DFT-HSE06 predicts that a vanadium-for-Ge substitution in tetragonal GeO2 (charge 0, spin 1/2, about D2h symmetry, nucleus: O with 3 Ge at 1.88 to 1.91 Å, 3.34 Å from the atom with the most spin, mean of 4 alike) has a ¹⁷O A_iso of -0.52 MHz, a ¹⁷O anisotropic hfi parameter (A∥ − a)/2 of -0.27 MHz, a ¹⁷O NQCC of 8.02 MHz, an electric field gradient asymmetry parameter of 0.07 and a Voronoi spin population of the atom of 0.001 electrons.

DD-PBE0 on HSE06 geometries gives the H_i–Hf_Al center in theta-Al2O3 (charge -1, spin 1/2, on the Al site with 6 O at a mean 1.93 Å, about Cs symmetry, nucleus: O with 2 Al at 1.75 Å and 1 Hf at 2.16 Å, 2.16 Å from the atom with the most spin) a ¹⁷O A_iso of -22.8 MHz, a ¹⁷O anisotropic hfi parameter (A∥ − a)/2 of -2.53 MHz, a ¹⁷O NQCC of 3.55 MHz and a Voronoi spin population of the atom of 0.026 electrons.

r2SCAN on HSE06 geometries predicts that Pd_Zn in ZnO (charge 0, spin 1, about Cs symmetry, nucleus: O with 3 Zn at 1.97 Å and 1 Pd at 2.14 Å, 2.14 Å from the atom with the most spin, mean of 2 alike) (remark: in a test radical the isotropic part was over 25% off the all-electron value) has a ¹⁷O A_iso of -38.5 MHz and a ¹⁷O anisotropic hfi parameter (A∥ − a)/2 of -13.8 MHz.

DD-PBE0 on HSE06 geometries gives Rh_Zr in monoclinic ZrO2 (charge 0, spin 1/2, about C1 symmetry, nucleus: O with 1 Rh at 1.97 Å and 2 Zr at 2.17 to 2.21 Å, 1.97 Å from the atom with the most spin) a ¹⁷O A_iso of -7.74 MHz, a ¹⁷O anisotropic hfi parameter (A∥ − a)/2 of -18.5 MHz, a ¹⁷O NQCC of -5.94 MHz and a Voronoi spin population of the atom of 0.108 electrons.

r2SCAN on HSE06 geometries gives the v_O–B_Mg center in MgO (charge 0, spin 1/2, about Cs symmetry, nucleus: O with 6 Mg at 2.09 to 2.18 Å, 4.55 Å from the atom with the most spin, mean of 2 alike) (remark: in a test radical the isotropic part was over 25% off the all-electron value) a ¹⁷O A_iso of -16.9 MHz and a ¹⁷O anisotropic hfi parameter (A∥ − a)/2 of -1.63 MHz.

DD-PBE0 on HSE06 geometries predicts that a vanadium-for-Ti substitution in anatase (TiO2) (charge -1, spin 1, about C2v symmetry, nucleus: O with 1 V at 1.93 Å and 2 Ti at 1.94 to 1.95 Å, 1.93 Å from the atom with the most spin) has a ¹⁷O A_iso of 2.64 MHz, a ¹⁷O anisotropic hfi parameter (A∥ − a)/2 of -1.98 MHz, a ¹⁷O NQCC of -0.76 MHz and a Voronoi spin population of the atom of -0.006 electrons.

r2SCAN on HSE06 geometries predicts that the Ti_Hf–F_O center in o-HfO2 in Pca21 (charge +2, spin 1/2, on the O site with 3 Hf at a mean 2.10 Å, about C1 symmetry, nucleus: O with 1 Ti at 1.88 Å and 2 Hf at 2.26 to 2.51 Å, 2.23 Å from the atom with the most spin) (remark: the electron may be partly the host's own; in a test radical the isotropic part was over 25% off the all-electron value) has a ¹⁷O A_iso of -66.2 MHz and a ¹⁷O anisotropic hfi parameter (A∥ − a)/2 of -60.7 MHz.

DFT-HSE06 gives the H_i–Ti_Hf center in ordered Hf0.5Zr0.5O2 in Pc (polar orthorhombic phase, Hf and Zr in alternate (001) planes, charge -3, spin 1, about C1 symmetry, nucleus: O with 2 Zr at 2.05 to 2.33 Å, 1 H at 2.15 Å, 1 Hf at 2.17 Å and 1 Ti at 2.26 Å, 2.26 Å from the atom with the most spin) a ¹⁷O A_iso of 1.88 MHz, a ¹⁷O anisotropic hfi parameter (A∥ − a)/2 of -0.45 MHz, a ¹⁷O NQCC of 0.65 MHz, an electric field gradient asymmetry parameter of 0.41, a Voronoi spin population of the atom of 0.027 electrons and a l = 0 projected spin population in the atom's PAW sphere of -0.001 electrons.

DD-PBE0 on HSE06 geometries predicts that Ti_Hf in hafnon (HfSiO4) (charge +1, spin 1/2, about C1 symmetry, nucleus: O with 1 Si at 1.65 Å, 1 Ti at 2.08 Å and 1 Hf at 2.32 Å, 2.63 Å from the atom with the most spin) has a ¹⁷O A_iso of -9.00 MHz, a ¹⁷O anisotropic hfi parameter (A∥ − a)/2 of -4.08 MHz, a ¹⁷O NQCC of 4.14 MHz and a Voronoi spin population of the atom of 0.022 electrons.

r2SCAN on HSE06 geometries gives the Zn_Ga–F_O center in monoclinic Ga2O3 (charge +1, spin 1/2, on the Ga site with 4 O at a mean 1.84 Å and the O site with 3 Ga at a mean 1.91 Å, about C1 symmetry, nucleus: O with 2 Ga at 1.90 to 2.03 Å and 1 Zn at 1.96 Å, with the most spin) (remark: in a test radical the isotropic part was over 25% off the all-electron value) a ¹⁷O A_iso of -95.2 MHz and a ¹⁷O anisotropic hfi parameter (A∥ − a)/2 of -93.4 MHz.

r2SCAN on HSE06 geometries gives the v_O–Al_Y center in cubic Y2O3 in Ia-3 (charge +1, spin 1/2, on the Y site with 6 O at a mean 2.28 Å, about C1 symmetry, nucleus: O with 4 Y at 2.21 to 2.35 Å, 2.21 Å from the atom with the most spin) (remark: in a test radical the isotropic part was over 25% off the all-electron value) a ¹⁷O A_iso of -21.0 MHz and a ¹⁷O anisotropic hfi parameter (A∥ − a)/2 of -4.79 MHz.

r2SCAN on HSE06 geometries predicts that Hg_Si in α-quartz SiO2 in P3221 (charge +1, spin 3/2, about C1 symmetry, nucleus: O with 2 Si at 1.60 to 1.62 Å, 2.54 Å from the atom with the most spin) (remark: a lower, rearranged state exists; the ground state is unsure; in a test radical the isotropic part was over 25% off the all-electron value) has a ¹⁷O A_iso of -7.69 MHz and a ¹⁷O anisotropic hfi parameter (A∥ − a)/2 of -2.62 MHz.

PBEsol on HSE06 geometries predicts that Bi_La in A-La2O3 (charge +1, spin 1/2, about C3v symmetry, nucleus: O with 1 Bi at 2.14 Å and 3 La at 2.48 to 2.61 Å, with the most spin, mean of 3 alike) (remark: this charge is never the stable one) has a ¹⁷O A_iso of -20.0 MHz, a ¹⁷O anisotropic hfi parameter (A∥ − a)/2 of -22.7 MHz, a ¹⁷O NQCC of -5.00 MHz and a Voronoi spin population of the atom of 0.149 electrons.